DFT results

We ran G0W0@PBEsol on r2SCAN+rVV10 geometries on anatase-type SnO2 (remark: not checked against measurements) and found that its calculated E_gap is 3.66 eV. Experiment gives SnO2 (phase not stated) a band gap of 3.6 eV (macroscopic bulk).
We ran r2SCAN-D4//ωB97X-D3(BJ) on the gas-phase reaction Ru(chd)(CO)2 + Si(OOH)(OSiH3)3 → RuH(OOSi(OSiH3)3)(chd)(CO)2 (second reactant: a molecular model of a hydroperoxide; surface modeled: silica; chd: 1,3-cyclohexadiene) (remark: not checked against measurements; a species has a lower, rearranged form) and found that its enthalpy change from reactants to products at 298 K is -47.8 kJ/mol.
When the reaction Mo(CH3NCH2)(N(CH3)2)3* → Mo(N(CH3)2)3* + CH3NCH2* on Si-terminated tetragonal MoSi2(112) is calculated with optB88-vdW//rev-vdW-DF2 (remark: the same calculation in rev-vdW-DF2 missed its lab check; the saddle has no imaginary mode on a rigid slab; the surface itself rearranges), the Ea from the adsorbed reactant is 0.62 eV.
When the gas-phase reaction ZnH2 → ZnH + H is calculated with a collision-limit estimate on ωB97M(2)//PBE0-D3(BJ) (remark: not checked against measurements), the maximum possible log10 k∞ at 200 °C, k∞ in s⁻¹ is -19.9, the maximum possible log10 k∞ at 300 °C, k∞ in s⁻¹ is -13.5 and the maximum possible log10 k∞ at 400 °C, k∞ in s⁻¹ is -9.0.
When gaseous GeF2⁺ (doublet, cation of: difluorogermylene) is calculated with ωB97X-D3(BJ), the Hirshfeld charge of the germanium atom is 1.14 e, the net charge on each F atom from Hirshfeld population analysis is -0.07 e, the Ge Hirshfeld spin population is 0.67 and the Hirshfeld spin population on each F atom is 0.17.
We ran RPBE on rescaled PBEsol geometries on the [010] step on the (100) surface of TiN in Fm-3m, cubic (unreconstructed, monatomic height) (remark: not checked against measurements; fitted to a few narrow terraces) and found that its step-step repulsion strength A (energy per length A/w² at step spacing w) is 963 meV Å.
We ran r2SCAN+rVV10 on the reaction Mo(NMe2)4 → Mo(NMe2)3* + NMe2* (Mo(NMe2)4 = tetrakis(dimethylamido)molybdenum) at a full inhibitor layer of acetylacetone (enol) (bound by Hacac → C5H7O2* + ½ H2; 3.3 per nm²), less one molecule per cell, on bare Mo(110) slab (1.54 nm² periodic slab model) (remark: not checked against measurements; a structure isn't fully relaxed; from a constrained structure, not a true saddle) and found that its ΔE‡ relative to the separated reactants is 0.76 eV, its energy barrier with respect to the adsorbed state is 1.68 eV and its ΔE‡ shift of the TS level by the inhibitor (inhibited − uninhibited, best site on each) is 5.03 eV.
When interstitial Mg in zinc-blende AlP in F-43m (in the growth that favours it most, with chemical potentials relative to the elements of -0.38 eV for Mg) is calculated with r2SCAN with HSE06 band edges + a hydrogenic model with r2SCAN's band mass (remark: a lower state may be missing; not checked against measurements), the formation energy at the VBM for charge state +1 is 1.16 eV and the formation energy at the VBM for charge state 0 is 3.39 eV.